{"formula": "monolayer MoSSe stacked on monolayer Mo₀.₅W₀.₅S₂", "xc": "r²SCAN+rVV10 with HSE06 band edges", "conduction band lineup (MoSSe measured from Mo₀.₅W₀.₅S₂) [eV]": 0.338}
{"formula": "monolayer GaGeTe stacked on monolayer BiI₃", "xc": "r²SCAN+rVV10 with HSE06 band edges", "conduction band lineup (GaGeTe measured from BiI₃) [eV]": 0.912}
{"formula": "monolayer ZrSSe stacked on monolayer WSe₂", "xc": "r²SCAN+rVV10 with HSE06 band edges", "conduction band lineup (ZrSSe measured from WSe₂) [eV]": -1.368}
{"formula": "monolayer WSeTe stacked on monolayer CdPSe₃", "xc": "r²SCAN+rVV10 with HSE06 band edges", "conduction band lineup (WSeTe measured from CdPSe₃) [eV]": 0.696}
{"formula": "monolayer ZrSSe stacked on monolayer HfSe₂", "xc": "r²SCAN+rVV10 with HSE06 band edges", "conduction band lineup (ZrSSe measured from HfSe₂) [eV]": -0.189}
{"formula": "monolayer PbFI stacked on monolayer WTe₂", "xc": "r²SCAN+rVV10 with HSE06 band edges", "conduction band lineup (PbFI measured from WTe₂) [eV]": -0.644}
{"formula": "HfNCl on In2Se3-tet", "xc": "r²SCAN+rVV10 with HSE06 band edges", "conduction band lineup (HfNCl measured from In₂Se₃-tet) [eV]": -0.122}